Simulation summary

bare β-Si₃N₄(101̄0) slab, etch step *NH + HF(g) → F (on 1 Si) + *NH-H (HF splitting its H-F bond; once the site has reacted with 1 HF), 1.32 nm² cell by r2SCAN+rVV10 (remark: the surface is metastable, as it has a lower form) => change in surface-normal dipole per cell with products adsorbed vs. the pre-reaction surface (outward positive) -0.07 e Å